- amorphous indium gallium zinc oxide with an atomic ratio of In:Ga:Zn = 3:2:1, Ga atom (bonded to 5 O; 3.10 Å from the defect) at an O vacancy holding two H (charge 0; as two H on metals; the missing O was bonded to 1 In, 1 Ga and 1 Zn; nearest metals Ga at 1.8 Å, Zn at 1.9 Å, In at 2.2 Å, Ga at 3.2 Å and Ga at 3.5 Å): LAK on r2SCAN geometries (remark: such values missed their lab check; a learned potential made the glass; the sign means little, as η is near 1) ⁷¹Ga quadrupolar coupling constant C_Q 25.0 MHz
- first transition state in the aqueous cleavage of the Si-H bond of Si(SiH3)3-H (a cluster model of silicon) by F⁻, 1 further explicit water, etchant at 1 mol/L, associative path; at this point: Si-F forms: B3LYP-D4/C-PCM Si–H distance to the leaving group 1.488 Å, absolute value of the imaginary frequency 88 cm^-1, forming Si–F bond distance 2.142 Å, angle of the bond being formed to the leaving-group bond 82 deg
- α-cristobalite SiO2(101) with 4.9 single silanols per nm², band of the antisymmetric deformation of CH3 bonded to Si (6 modes per cell) at the reacting site before the step O-SiMe3* + SiH2(NEt2)2 → O-SiH2(NEt2)* + SiMe3(NEt2) (earlier: SiMe3(NMe2) binds at O-H and loses NMe2 as HNMe2), 1.6 nm² cell: r2SCAN+rVV10 (remark: such values missed their lab check in r2SCAN+rVV10) lowest harmonic normal-mode frequency within the band 1434 cm^-1, highest harmonic frequency in the band 1465 cm^-1, harmonic infrared absorption frequency for surface-normal polarisation 1460 cm^-1, harmonic vibrational wavenumber for polarisation in the surface plane 1449 cm^-1
- ferroelectric orthorhombic hafnium oxide, N-Zr pair (N_{O}–Zr_{Hf}), charge +3, at a 3-fold site of O, C1 symmetry, local vibrational mode: the highest of 2, mainly a stretch of O-N: r²SCAN proportion of the vibrational mode's kinetic energy localised on the nitrogen of the defect 0.62, fraction of the mode's kinetic energy on one O atom 1.45 Å from the defect N atom 0.27, fraction of the mode's kinetic energy on one O atom 1.46 Å from the defect N atom 0.09